{"compound": "CaLaPS", "space_group": "R3m", "system": "at 300 K", "method": "r²SCAN+rVV10", "intragrain lattice thermal conductivity along a for a grain size of 100 nm [W/m·K]": 5.5, "grain-interior phonon thermal conductivity parallel to b at 100 nm grain size [W/m·K]": 5.5, "phonon thermal conductivity in the c direction inside one 100 nm grain [W/m·K]": 2.6}